At the DFT-r2SCAN level, ErSb on top of ZnSe(001) shows an interfacial energy of -0.16 J m⁻².

At the r2SCAN+rVV10 level, Ta(110) on BaWO4(001) (scheelite structure) (remark: this method failed its lab check) shows an ideal work of separation of 1.69 J m⁻², a work of adhesion (capped at twice the metal surface energy) of 1.69 J m⁻² and a Young–Dupré contact angle of 114 degrees.

According to HSE06 with spin–orbit coupling, AlAs0.3125P0.6875/Al0.5Ga0.5P0.4375Sb0.5625 on GaAs(001) has a conduction band step from AlAs0.3125P0.6875 to Al0.5Ga0.5P0.4375Sb0.5625 of 0.435 eV, a valence band step from Al0.5Ga0.5P0.4375Sb0.5625 to AlAs0.3125P0.6875 of -1.178 eV, a calculated energy gap of AlAs0.3125P0.6875 of 1.880 eV and a calculated energy gap of Al0.5Ga0.5P0.4375Sb0.5625 of 1.137 eV.

According to r2SCAN with hybrid band edges, GaN covered by amorphous Ge0.9Ti0.1O2 (remark: a learned potential made the glass; this method failed a lab check: barrier for electrons) has a conduction band step from GaN to Ge0.9Ti0.1O2 of 1.219 eV.

According to DFT-r2SCAN, Zr2Ni on GaN(000-1) has an interfacial energy of -2.54 J m⁻².

At the r2SCAN+rVV10 level, Fm-3m LaS(100) on Amm2 BaTiO3(100) (remark: this method failed a lab check: work of separation) shows an ideal work of separation of 3.01 J m⁻².

At the r2SCAN+rVV10 with HSE06 band edges level, P3121 Te(10-10) on Fm-3m CrN(100) shows a valence band step from CrN to Te of 0.55 eV and a conduction band step from CrN to Te of -0.66 eV.

According to r2SCAN+rVV10, R-3m Ba3Nb2O8(0001) on R-3c CaCO3(0001) has an ideal work of separation of 1.28 J m⁻², a shortest nearest-neighbor distance across the interface of 2.21 angstrom and an interface dipole Δ of -1.20 eV.

At the r2SCAN+rVV10 level, the cubic Ge(100)/monoclinic Al2O3(100) interface shows an ideal work of separation of 0.37 J m⁻², a shortest nearest-neighbor distance across the interface of 2.68 angstrom and an interface dipole Δ of -0.26 eV.

At the r2SCAN+rVV10 level, the tetragonal BaNb4O6(001)/tetragonal MgF2(100) interface (remark: this method failed a lab check: work of separation) shows an ideal work of separation of 0.66 J m⁻².

At the HSE06 with spin–orbit coupling level, Cd0.5Mg0.5S0.625Te0.375/Hg0.625Mg0.375Se0.75Te0.25 on GaSb(001) shows a conduction band step from Cd0.5Mg0.5S0.625Te0.375 to Hg0.625Mg0.375Se0.75Te0.25 of -0.988 eV, a valence band step from Hg0.625Mg0.375Se0.75Te0.25 to Cd0.5Mg0.5S0.625Te0.375 of -0.393 eV, a calculated energy gap of Cd0.5Mg0.5S0.625Te0.375 of 2.085 eV and a calculated energy gap of Hg0.625Mg0.375Se0.75Te0.25 of 0.704 eV.

According to r2SCAN+rVV10 with dielectric-dependent hybrid r2SCAN band edges, P-4m2 CdZnTe2(100) [zincblende (110)] on P-4m2 InGaSb2(100) [zincblende (110)] (remark: not checked against measurements) has a valence band step from InGaSb2 to CdZnTe2 of -0.91 eV and a conduction band step from InGaSb2 to CdZnTe2 of 0.85 eV.

At the r2SCAN+rVV10 with HSE06 band edges level, hexagonal Ti(10-11)/orthorhombic Ba3P4(110) (remark: this method failed a lab check: a barrier's change between two metals on one substrate) shows a Φ_Bn of 0.41 eV and a Φ_Bp of 0.66 eV.

According to r2SCAN with HSE06 band edges, largely disordered LuOs on top of amorphous HfO2, interfacial oxygen 4.5 nm⁻² (remark: a learned potential made the glass; doubtful) has a Φ_Bp of 4.569 eV.

At the r2SCAN+rVV10 level, Fm-3m Rh2P(110) on Pnma LaCrO3(100) shows a shortest nearest-neighbor distance across the interface of 2.02 angstrom and an interface dipole Δ of 0.45 eV.

At the r2SCAN+rVV10 with HSE06 band edges level, cubic InAs(110) grown on hexagonal Na3P(0001) shows a valence band step from Na3P to InAs of 0.12 eV and a conduction band step from Na3P to InAs of -0.75 eV.

At the a dielectric-dependent hybrid with spin–orbit coupling level, the β-(Al0.75Ga0.25)2O3–β-Al1.5In0.25Ga0.25O3 heterointerface, strained to β-(Al0.75Ga0.25)2O3 (010) shows a conduction band step from β-(Al0.75Ga0.25)2O3 to β-Al1.5In0.25Ga0.25O3 of -0.637 eV, a calculated energy gap of β-(Al0.75Ga0.25)2O3 of 7.064 eV and a calculated energy gap of β-Al1.5In0.25Ga0.25O3 of 6.489 eV.

At the r2SCAN+rVV10 level, the cubic GaSb(110)/cubic La2Zr2O7(110) interface shows an ideal work of separation of 0.51 J m⁻², a shortest nearest-neighbor distance across the interface of 1.90 angstrom and an interface dipole Δ of 1.31 eV.

According to HSE06 with spin–orbit coupling, the AlAsP (P content 43.75%)–In0.625Al0.25Ga0.125P heterointerface, strained to GaAs0.9375P0.0625 (001) has a conduction band step from AlAs0.5625P0.4375 to In0.625Al0.25Ga0.125P of 0.325 eV, a valence band step from In0.625Al0.25Ga0.125P to AlAs0.5625P0.4375 of -0.155 eV, a calculated energy gap of AlAs0.5625P0.4375 of 1.938 eV and a calculated energy gap of In0.625Al0.25Ga0.125P of 2.109 eV.

According to DFT-r2SCAN, HfW on top of amorphous ZrO2 (remark: a learned potential made the glass) has a Φ_m of the separated electrode of 3.555 eV and a W_sep (unrelaxed) of 4.083 J m⁻².

According to r2SCAN+rVV10 with HSE06 band edges, a WSeTe/HfSe2 heterobilayer (remark: unreliable, as it has next to no gap) has a conduction band step from HfSe2 to WSeTe of 1.385 eV.

According to r2SCAN+rVV10, I4/mmm La2BiO2(103) on I4/mcm KInTe2(211) has a shortest nearest-neighbor distance across the interface of 2.14 angstrom and an interface dipole Δ of -0.29 eV.

According to r2SCAN with HSE06 band edges, CuS on top of Si(110) (remark: this method failed its lab check) has a Φ_Bn of 0.53 eV and a Φ_Bp of 0.59 eV.

According to r2SCAN+rVV10 with HSE06 band edges, cubic Mg2Si(111) grown on cubic ZnSe(110) has a valence band step from ZnSe to Mg2Si of 1.01 eV and a conduction band step from ZnSe to Mg2Si of -0.79 eV.